Computed values

| formula | space group | system | functional | result |
|---|---|---|---|---|
| orthorhombic Ga2Sn2Zr5 | Cmce, orthorhombic | 119Sn Mössbauer resonance | DFT-r2SCAN | isomer shift at Sn nuclei (CaSnO3 or SnO2 standard) 1.86 mm/s; Sn quadrupole splitting -1.14 mm/s; principal component of the electric field gradient at the tin site 13.6 ×10²¹ V/m²; EFG asymmetry parameter η at the Sn site 0.23 |
| rhombohedral In3K3S8Sn | R-3m, rhombohedral | 119Sn Mössbauer resonance | r2SCAN+rVV10 | isomer shift at Sn nuclei (CaSnO3 or SnO2 standard) 1.08 mm/s; Sn quadrupole splitting -0.12 mm/s; principal component of the electric field gradient at the tin site 1.46 ×10²¹ V/m²; EFG asymmetry parameter η at the Sn site 0.00 |
| Mo3SnN | Pm-3m | 119Sn Mössbauer spectrum | DFT-r2SCAN | isomer shift at Sn nuclei (CaSnO3 or SnO2 standard) 1.24 mm/s; Sn quadrupole splitting 0.00 mm/s |
| C16H17ClO2Sn | Cc | 119Sn Mössbauer spectrum | r2SCAN+rVV10 | isomer shift at Sn nuclei (CaSnO3 or SnO2 standard) 1.41 mm/s; Sn quadrupole splitting -4.00 mm/s; principal component of the electric field gradient at the tin site 48.1 ×10²¹ V/m²; EFG asymmetry parameter η at the Sn site 0.13 |
| cubic Nb6SnW | Pm-3, cubic | 119Sn Mössbauer resonance | DFT-r2SCAN | isomer shift at Sn nuclei (CaSnO3 or SnO2 standard) 1.45 mm/s; Sn quadrupole splitting 0.00 mm/s |
| anatase-type tin(IV) oxide | I41/amd, tetragonal | 119Sn Mössbauer resonance | DFT-r2SCAN | isomer shift at Sn nuclei (CaSnO3 or SnO2 standard) 0.04 mm/s; Sn quadrupole splitting 0.17 mm/s; principal component of the electric field gradient at the tin site -2.06 ×10²¹ V/m²; EFG asymmetry parameter η at the Sn site 0.00 |
| orthorhombic Ca2GaSn | Amm2, orthorhombic | 119Sn Mössbauer resonance | DFT-r2SCAN | isomer shift at Sn nuclei (CaSnO3 or SnO2 standard) 1.86 mm/s; Sn quadrupole splitting 0.61 mm/s; principal component of the electric field gradient at the tin site -6.46 ×10²¹ V/m²; EFG asymmetry parameter η at the Sn site 0.97 |
| BaGa2SnS6 | C2/c | 119Sn Mössbauer spectrum | r2SCAN+rVV10 | isomer shift at Sn nuclei (CaSnO3 or SnO2 standard) 1.28 mm/s; Sn quadrupole splitting -0.49 mm/s; principal component of the electric field gradient at the tin site 5.48 ×10²¹ V/m²; EFG asymmetry parameter η at the Sn site 0.69 |